Calculated properties

Na$_2$SiMoN$_4$ (I$\bar{4}$)
functional: hybrid DFT (HSE06)
mean electron mass: 1.66 electron masses

carbon diselenide (CSe$_2$) (P4$_2$/mnm), at 3 gigapascals
functional: rVV10
mean electron mass: 0.58 electron masses

MgPbZn$_2$Te$_4$ (#38)
functional: DFT (r2SCAN)
remark: doubtful
mean electron mass: 0.20 electron masses

TiHfCa$_2$O$_6$ (I4/m)
functional: GLLB-SC
remark: doubtful
mean electron mass: 1.16 electron masses

NbScCaRaO$_6$ (F$\bar{4}$3m)
functional: DFT (PBEsol)
remark: doubtful
mean electron mass: 0.62 electron masses

C3H3N7S3 (P-1)
functional: r2SCAN+rVV10
remark: doubtful
mean electron mass: 1.38 electron masses

HgCd$_2$S$_2$Se (Imm2)
functional: vdW-DF
remark: doubtful: the gap is so narrow that the bands may be inverted
mean electron mass: 0.04 electron masses

C$_{18}$H$_8$N$_4$O$_2$ (C2/m), at 1 gigapascals
functional: DFT (r2SCAN)
remark: doubtful
mean electron mass: 1.35 electron masses

MgCa$_5$Te$_5$S (Cm), (100) in-plane biaxial strain of +1.5%
functional: DFT (r2SCAN)
remark: doubtful
mean electron mass: 0.40 electron masses

Na2CaMnP2O8 (P-3m1)
functional: DFT (r2SCAN)
mean electron mass: 0.89 electron masses

C$_{14}$H$_4$Te$_{12}$ (P2$_1$)
functional: r2SCAN+D3(BJ)
remark: doubtful
mean electron mass: 2.30 electron masses

CO2 (P42/mnm), at 2 GPa
functional: mBEEF
mean electron mass: 0.74 electron masses